Computed values

Calculations on monoclinic LiYO<sub>2</sub> ((001) plane strained biaxially by +2.4%, remaining dimensions unchanged) with DFT (PBE) (remark: doubtful) yield a harmonic mean of the directional hole effective masses of 1.521 mₑ.

Calculations on ordered Mo<sub>0.25</sub>W<sub>0.75</sub>S<sub>2</sub> (Imm2, No. 44) (under biaxial strain of -1% in the (010) plane) with DFT-LDA yield a harmonic mean of the directional hole effective masses of 0.652 mₑ, a total energy per atom referenced to zero strain of 3.431 meV/atom and a ⟨σ<sub>∥</sub>⟩ (tension positive) of -3.319 GPa.

With r²SCAN+rVV10, we obtain for Sn2Ge2SSe3 (Pm) (+2.25% shear strain between [001] and [100]) a harmonic mean of the directional hole effective masses of 0.421 mₑ, a total energy per atom referenced to zero strain of 0.804 meV/atom and a shear stress component of 0.458 GPa.

With rev-vdW-DF2, we obtain for beta-SiBr<sub>4</sub> (uniaxial [001] strain of -1.5%) (remark: doubtful) a harmonic mean of the directional hole effective masses of 3.208 mₑ.

With DFT (PBE), we obtain for ZnGeO<sub>3</sub> (C2/c, No. 15) (uniaxial [001] strain of +1.2%) (remark: doubtful) a harmonic mean of the directional hole effective masses of 5.491 mₑ.

Calculations on KLaSn<sub>2</sub>O<sub>6</sub> (P4/mmm, No. 123) (under biaxial strain of -1% in the (110) plane) with r²SCAN+rVV10 (remark: doubtful) yield a harmonic mean of the directional hole effective masses of 1.865 mₑ.

With RPBE, we obtain for MgGe<sub>2</sub>TeO<sub>6</sub> (Fm-3m, No. 225) (remark: doubtful) a harmonic mean of the directional hole effective masses of 1.306 mₑ.

With mBJ, we obtain for γ-LiAlO<sub>2</sub> a harmonic mean of the directional hole effective masses of 3.073 mₑ.

Calculations on SrI2 (Fm-3m) (+1.5% biaxial strain in the (001) plane) with r2SCAN meta-GGA yield a harmonic mean of the directional hole effective masses of 0.639 mₑ, a total energy per atom referenced to zero strain of 3.242 meV/atom and a ⟨σ<sub>∥</sub>⟩ (tension positive) of 0.822 GPa.

With GLLB-SC, we obtain for BaSrHf2O6 (P4/mmm) (remark: doubtful) a harmonic mean of the directional hole effective masses of 1.671 mₑ.

With optB88-vdW, we obtain for ZrSi<sub>2</sub>O<sub>6</sub> (C222, No. 21) (uniaxially strained by +2% along [100], zero transverse strain) (remark: doubtful) a harmonic mean of the directional hole effective masses of 2.381 mₑ.

With LAK, we obtain for NaLaHfTiO<sub>6</sub> (F-43m, No. 216) (remark: doubtful) a harmonic mean of the directional hole effective masses of 1.415 mₑ.

Calculations on monoclinic Cs₂PdI₂F₄ (No. 12) (+0.5% uniaxial deformation along [010]) with DFT (PBE) (remark: doubtful) yield a harmonic mean of the directional hole effective masses of 0.222 mₑ.

With r2SCAN meta-GGA, we obtain for NiBr<sub>2</sub> (R-3m, No. 166) a harmonic mean of the directional hole effective masses of 0.969 mₑ and a maximum local spin moment of 1.503 Bohr magnetons. In experiments on it, the ordered moment is 2 μB (CdCl2 type, for Ni).

Calculations on ordered Sc<sub>0.6</sub>In<sub>0.4</sub>N (I4/mmm, No. 139) with revTPSS (remark: doubtful) yield a harmonic mean of the directional hole effective masses of 0.381 mₑ.

Calculations on hexagonal LiZnSb (P6<sub>3</sub>mc, No. 186) with DFT (PBE) yield a harmonic mean of the directional hole effective masses of 0.159 mₑ.